## a-GaZnO (Ga:Zn = 1:5), Zn atom (bonded to 4 O and 1 H; to 4 O without the defect; 1.77 Å from the defect) at an O vacancy holding one H (charge -1; as H on metal; the missing O was bonded to 1 Ga and 3 Zn; nearest metals Ga at 1.7 Å, Zn at 1.8 Å, Zn at 2.3 Å, Zn at 2.6 Å and Zn at 3.1 Å)
r2SCAN results
remark: not checked against measurements; a learned potential made the glass; it may ionize in a larger cell; metals trap two of the electrons, and in HSE06 such forms are almost never as stable as charge +1; without the cell's charged background, about 0.2 eV higher per unit of positive charge; with the core hole its sign may differ
initial-state ΔBE(Zn 1s) vs. the Zn mean in the defect-free film: 0.10 eV
initial-state Zn 1s core-level binding energy shift relative to the same atom in the defect-free structure: 0.33 eV

## Cd-doped AlSb (F-43m, 5.4×10²⁰ cm⁻³, 3.12% of Al sites substituted), without spin-orbit coupling, r2SCAN+rVV10 cell size and shape kept as before doping, periodically spaced neutral dopants
HSE06 on r2SCAN geometries results
remark: not checked against measurements
zone-folding-corrected Fermi velocity ratio vF(doped)/vF(undoped band): 0.99
spectral weight of the unfolded band at the Fermi surface: 83 %
proportion of the band's wavefunction weight on Cd sites at E = EF: 3.0 %
Fermi-surface band character from the original atom on the dopant site, before substitution: 0.4 %

## zinc-blende ZnS (space group #216), Fe interstitial
r2SCAN with HSE06 band edges results
remark: a lower state may be missing; a further charge may be stable
minimum stable charge q_min: 0.00 e

## BN (space group F-43m), C on B's site next to Si on B's site, charge +1, spin 1/2, about Cs symmetry, nucleus: Si with 4 N at 1.63 to 1.69 Å, part of the defect, 2.84 Å from the atom with the most spin
HSE06 results
remark: this charge is never the stable one
atomic spin population (Voronoi partitioning): 0.005 electrons
integrated s spin density inside the atomic PAW sphere: -0.001 electrons
integrated d spin density inside the atomic PAW sphere: 0.004 electrons

## iridium (space group #225), cleavage fracture on a (111) plane decorated with Zr_Ir substitutional defects, Zr coverage 3.91 atoms nm⁻² or 1 per 4 primitive 1×1 cells, no net cell charge, cleavage through a 2.22 Å interlayer gap
r2SCAN+rVV10 on r2SCAN geometries results
remark: not checked against measurements
change in unrelaxed cleavage energy per Zr atom with respect to the pristine crystal: -0.07 eV
rigid-block cohesive strength estimated at the separation of maximum traction in r2SCAN: 42.4 GPa
peak traction change Δσ_max/σ_max,0 relative to the pure crystal (estimated at the r²SCAN peak opening): -5.9 %

## amorphous phase of In-Ga-Zn-O with 3:2:1 cation stoichiometry, H atom (neighbours Ga at 1.67 Å (which has 4 O), Zn at 1.69 Å (3 O); nearest O at 2.32 and 2.42 Å) at interstitial H (charge -1; as H on metal; nearest metals Ga at 1.7 Å, Zn at 1.7 Å, Ga at 2.4 Å, In at 2.9 Å and In at 2.9 Å)
r2SCAN results
remark: such values missed their lab check, which had only other elements; a learned potential made the glass; usually not the lowest form at this charge
²H quadrupolar coupling constant (C_Q): 0.054 MHz
electric-field-gradient (EFG) asymmetry η: 0.77

## gas-phase ligand exchange Ni(CH2CHCH2)Cp + Al(C2H5)3 → Ni(C2H5)Cp + Al(CH2CHCH2)(C2H5)2
PW6B95-D3(BJ)//ωB97X-D3(BJ) results
remark: not checked against measurements; spin-contaminated
298 K enthalpy of the transition structure for elementary step 2 of 2 on the singlet PES relative to infinitely separated reactants: 67.2 kJ mol⁻¹

## α-cristobalite SiO2(101) surface with 4.9 single silanol groups per nm², band of the O-H stretch of OH bonded to Si (one mode per cell) at the reacting site before the step Sn-O-H* + HfCl4 → Sn-O-HfCl3* + HCl (earlier: SnCl4 binds at O-H and loses Cl as HCl, then H2O replaces the grafted group's Cl with OH, releasing HCl (three times)), 1.6 nm² surface cell
rev-vdW-DF2 results
remark: not checked against measurements
out-of-plane IR intensity per cell: 6.9 km/mol

## a-GaZnO (Ga:Zn = 2:1), Ga atom (neighbours O at 1.80, 1.86, 1.86 and 1.98 Å; nearest metal Ga at 2.99 Å; 2.76 Å from the defect) at an O vacancy (charge +2; the missing O was bonded to 2 Ga and 1 Zn; nearest metals Zn at 1.9 Å, Ga at 2.5 Å, Ga at 2.8 Å, Ga at 2.8 Å and Ga at 3.2 Å)
LAK ΔSCF on r2SCAN geometries results
remark: not checked against measurements; a learned potential made the glass; without the cell's charged background, about 0.2 eV higher per unit of positive charge
Ga 2p XPS binding energy shift vs. the mean over Ga atoms in the defect-free film: 0.38 eV

## a-InZnO (In:Zn = 2:1), O atom (bonded to 3 In; 2.93 Å from the defect) at interstitial H (charge -1; as a hydroxyl; nearest metals Zn at 2.1 Å, Zn at 2.4 Å, In at 2.7 Å, In at 2.8 Å and In at 2.9 Å)
HSE06 on r2SCAN geometries results
remark: such values missed their lab check; a learned potential made the glass; it may ionize in a larger cell; metals trap two of the electrons, and in HSE06 such forms are almost never as stable as charge +1
¹⁷O quadrupole coupling C_Q (eQV_zz/h): -2.01 MHz

## anatase titanium(IV) oxide (space group #141), Co-on-Ti substitution, charge +1, spin 1, about Cs symmetry, nucleus: O with 1 Co at 1.77 Å and 2 Ti at 2.01 Å, 1.77 Å from the atom with the most spin
PBEsol on HSE06 geometries results
remark: a lower, rearranged state exists; another electronic state than HSE06's
a_iso(¹⁷O): -4.47 MHz
electron–nuclear dipolar coupling constant T for ¹⁷O (A∥ = A_iso + 2T): -14.5 MHz
¹⁷O CQ: -4.39 MHz
atomic spin population (Voronoi partitioning): 0.160 electrons

## Fe adatom on free-standing 1L 1H-MoSe2 with a V_Mo + 3V_Se defect complex of adjacent sites, cut from the upper face, deposited from above, final relaxed position, 77 atoms in the periodic sheet
HSE06+rVV10 on r2SCAN+rVV10 geometries results
ε_HOMO relative to E_vac on the atom's side: -5.34 eV
ε_LUMO relative to E_vac on the atom's side: -4.52 eV

## clean GaAs(110) surface, reaction CBr4(g) → CBr3* + Br* (dissociative adsorption; CBr3 goes to the As atom and Br to the Ga atom) at two top atoms that face each other across a trough (bare Ga and bare As), 1.35 nm² supercell
rev-vdW-DF2//r2SCAN+rVV10 results
remark: not checked against measurements
adsorption energy before reaction (negative if bound): -0.55 eV
reaction energy with the separated reactants as the zero of energy, to the product: -1.47 eV

## shorted capacitor of tetragonal (P4mm) PbTiO3 (001) on SrO-ended SrRuO3(001) and under Pd(001), 17 cation planes thick, ending in TiO2, cubic perovskite SrRuO3 and fcc Pd strained to fit the film, abrupt single-domain model, polarized away from the top interface, at the interface that the polarization points toward
r2SCAN+rVV10 results
remark: not checked against measurements
areal density of contacts between titanium in the film and strontium in the electrode: 26.6 per nm²
minimum distance between Ti in the film and Sr in the electrode: 3.44 Å
average Ti(film)–Sr(electrode) contact distance: 3.44 Å
areal density of contacts between lead in the film and strontium in the electrode: 6.6 per nm²
minimum distance between Pb in the film and Sr in the electrode: 3.99 Å
average Pb(film)–Sr(electrode) contact distance: 3.99 Å

## aqueous-phase water attack that cleaves the Si-C bond of a low-k carbon-doped oxide model (the Si(OH)3-CH3 cluster), neat H₂O, direct path not via an adduct, 2 added explicit H₂O
r2SCAN-D4/SMD//B3LYP-D4 results
remark: this method missed its lab check
relative Gibbs energy of the pre-reactive complex (25 °C, separated reactants as zero): 6.8 kJ mol⁻¹
free-energy barrier relative to infinitely separated reactants, Si-O forms, Si-C breaks, 3 H transfers, 25 °C: 192.0 kJ mol⁻¹
Gibbs energy ΔG of the post-reactive complex relative to the reactants at infinite separation (25 °C): -82.9 kJ mol⁻¹

## H-covered Si(100)-p(2×1) with all dimers doubly occupied (one H per dimer Si), V atom (in Cl2OV; bonded to O and 2 Cl, and to Si of the surface) of the adsorbed product of the step Si-H* + VOCl3 → Si-VOCl2* + HCl, at a coverage of 0.85/nm²
r2SCAN on r2SCAN+rVV10 geometries results
remark: the product may have lower forms; less sure, as electrons probably drifted into a level that the hole pulls down
Bader charge on core-ionised V, counting the hole's positive charge: 1.32 e
increase in the adsorbate's Bader electron population with the core hole (an overestimate of the charge transfer): 0.88

## hydroxylated α-Al2O3(0001) slab bearing 15.3 bridging OH per square nanometer of surface, band of the bend of OH bonded to two Al (the highest in wavenumber of 3 such; 2 modes per cell) at the reacting site after the step Ru(dmbd)(CO)3 → Ru(dmbd)(CO)2* + CO (dmbd = 2,3-dimethylbutadiene), 1.4 nm² surface cell
r2SCAN+rVV10 results
remark: not checked against measurements; the product may have lower forms
out-of-plane IR intensity per cell: 13 km/mol

## thermal Ru ALD (substrate: Ru(10-11), pulse order: Ru(DMBD)(CO)3, O2, H2), doses: 10 Pa for 2 s then 100 Pa for 10 s then 100 Pa for 10 s, with 5 s purges, dmbd: 2,3-dimethylbutadiene
a mean-field microkinetic model on RPBE//rev-vdW-DF2 (worse than guessing on published processes) results
remark: this model missed its lab check; the precursor already loosens a ligand as it lands; the model has no sink for the precursor's carbon, so any that stays limits growth; saturation is unsure, as dense layers rebuild the surface; self-limited growth; the cycles swing, perhaps falsely, and their mean is taken
net growth per cycle (GPC) of Ru at 100 °C: 0.85 atoms/nm²

## bare Ge(100) p(2×2) surface with tilted dimers, surface Ge atom (bonded to 3 Ge, and to N of the adsorbate; 0.4 Å below the adsorbate-free surface's top heavy atom) beside the adsorbed product of the step SiH(NMe2)3 → SiH(NMe2)2* + NMe2*, at a coverage of 0.78/nm²
HSE06 ΔSCF on r2SCAN+rVV10 geometries results
remark: its lab check passed, but had no case like this; a 3p hole stands in for the 3d one; the product may have lower forms
binding energy Eb of the germanium 3d5/2 level with respect to the vacuum level of the surface without adsorbates (calibrated to one measured line): 33.81 eV
Ge 3d5/2 core-level shift with respect to the substrate line: -0.01 eV

## tetragonal (P42/nmc) Hf0.5Zr0.5O2 with Ge on 3.12% of the cation sites and Ce on 3.12% of the cation sites, stress-free, one quasi-random Hf15Zr15GeCeO64 cell
HSE06 results
remark: the same calculation in r2SCAN+rVV10 missed its lab check; functionals disagree widely
mean strain-clamped static permittivity, electronic plus ionic: 57.1
lowest principal static κ at fixed strain: 19.4
median principal value of the static relative permittivity tensor, constant strain: 71.0
largest principal static dielectric constant at fixed strain: 81.0

## hydroxylated m-HfO2(001) at a bridging OH coverage of 7.6 nm⁻², N atom (in C4H13HfN2O; bonded to 2 C and Hf; one of 2 alike) of the adsorbed product of the step O-Hf(NMe2)3* + H2O → O-Hf(NMe2)2(OH)* + HNMe2 (earlier: Hf(NMe2)4 binds at O-H and loses NMe2 as HNMe2), at a coverage of 0.95/nm²
HSE06 ΔSCF on r2SCAN+rVV10 geometries results
remark: its lab check passed, but had no case like this; the product may have lower forms
binding energy Eb of the nitrogen 1s level with respect to the vacuum level of the surface without adsorbates (calibrated to one measured line): 402.50 eV

## bare cubic TaN(100), distorted, surface Ta atom (bonded to 5 N and H; 0.7 Å below the adsorbate-free surface's top heavy atom) beside intact adsorbed Sn(NMe2)4, coverage 0.65 per nm²
PBEsol ΔSCF on r2SCAN+rVV10 geometries results
remark: its lab check passed, but had no case like this; the thin slab distorts; the surface is metastable, as it has a lower form; the slab is probably too thin, so it may be 0.4 eV off; at best metastable, as a reacted form is lower
Ta 4f7/2 core-level shift with respect to the substrate line: -0.29 eV

## amorphous phase of In-Ga-Zn-O with 1:2:1 cation stoichiometry, Ga atom (neighbours O at 1.86, 1.87 and 1.90 Å; H at 1.56 Å; nearest metal Ga at 2.99 Å; 1.56 Å from the defect) at interstitial H (charge -1; as H on metal; nearest metals Ga at 1.6 Å, Zn at 2.2 Å, Zn at 2.6 Å, Ga at 3.1 Å and Ga at 3.2 Å)
r2SCAN ΔSCF results
remark: not checked against measurements; a learned potential made the glass; usually not the lowest form at this charge; includes a lasting rearrangement of the glass; without the cell's charged background, about 0.2 eV higher per unit of positive charge
Ga 2p XPS binding energy shift vs. the mean over Ga atoms in the defect-free film: -0.18 eV

## clean β-Ga2O3(010), ordered monolayer of the carboxylic acid C13H26O2 (R-COOH → RCOO* + H*, R = dodecyl, H* on a surface anion), packing density 2.91 molecules/nm², 2 per supercell
rev-vdW-DF2 results
remark: this kind of calculation missed its lab check; such changes were mostly too negative
change in work function after coating, taken as the vacuum-level step with band bending neglected: -1.51 eV

## Al vacancy near the interface of Al0.25Ga0.75N strained in-plane to the GaN(0001) lattice, 4.2 Å into the Al0.25Ga0.75N from interface 1, the Ga face, (0001), of GaN against Al0.25Ga0.75N, at a site bonded to 4 N, Fermi level at the VBM of GaN, against fcc Al
HSE06 results
remark: one site in one model; a broken-symmetry spin state; a hybrid's energy for a metal is a doubtful reference; not checked against measurements
defect formation energy in charge state +1: 8.97 eV

## tantalum diboride (space group #191), vacancy-mediated migration of vanadium, substitutional on the Ta site, paired with V_Ta
optB86b-vdW on r2SCAN geometries results
remark: not checked against measurements
solute–vacancy binding enthalpy at 0 K (positive when the pair is bound): -0.03 eV

## wurtzite gallium mononitride, Li-on-Ga substitution adjacent to an O-on-N substitution, net magnetization 2 μB (q = +1), 1 μB (q = 0)
r2SCAN results
remark: the carrier changes its orbital on the way; one charge would lose its carrier to a band; from an extrapolated curve; such barriers missed their lab check, and real ones can be far lower
Eb (Marcus), hole capture, q = 0: 0.12 eV

## initially bare hexagonal La2O3(0001) surface with 2 Br in place of each of 0.8 O per nm², reaction O(surface) + 2 HBr(g) → 2 Br(surface) + H2O(g), 1.20 nm² supercell
rev-vdW-DF2//r2SCAN+rVV10 results
remark: not checked against measurements
avg. reaction energy, zero to current coverage: -2.42 eV

## the reaction Ni(CO)* → Ni* + CO* on Ni-terminated δ-Ni2Si(100) (axes b < a < c) precovered with 15.3 Si per nm², 1.05 nm² cell
harmonic transition-state theory on optB88-vdW//rev-vdW-DF2 results
remark: the same calculation in rev-vdW-DF2 missed its lab check on clean surfaces' barriers; the surface itself rearranges; the barrier may be far too high, as the path may not begin at the reactant's lowest pose
base-10 logarithm of the per-site reverse rate constant in s⁻¹ at 300 °C and unit coverages: 11.3

## the reaction TiCpCl3(g) + 1/2 H2(g) + 7/2 SiH4(g) → TiSi2(s) + 3/2 SiCl2(g) + 5 CH4(g)
r2SCAN+rVV10//rev-vdW-DF2 results
remark: this method missed its lab check, putting depositions too far uphill
reaction energy from total electronic energies: -3.47 eV
reaction free energy ΔG(T = 200 °C, pi = 1 bar for each gas): -3.62 eV
reaction free energy ΔG(T = 300 °C, pi = 1 bar for each gas): -3.82 eV
reaction free energy ΔG(T = 400 °C, pi = 1 bar for each gas): -4.02 eV

## bare tetragonal SrTiO3(001), SrO-ended, ordered monolayer of the thiol C4H10S (R-SH → RS* + H*, R = butyl, H* on a surface anion), packing density 3.3 molecules/nm², 1 per supercell
rev-vdW-DF2 results
remark: this kind of calculation missed its lab check; such tilts were far too large
tilt angle of the tails relative to the surface normal: 74 deg

## MgAl2O4 with an amorphous structure, reaction Mg-O + HF → Mg-F + H-O of one molecule with one Mg-O bond, at one 2.01 Å bond chosen for a low-lying TS, where the attacked Mg has 5 O neighbors and the leaving O has 2 Al and 1 Mg, at 98° and 151° to the bond
r2SCAN+rVV10 results
remark: a learned potential made the glass; the attacked bond doesn't fully break
zero-point energy correction to the transition-state energy relative to the free gas and the empty glass: 0.05 eV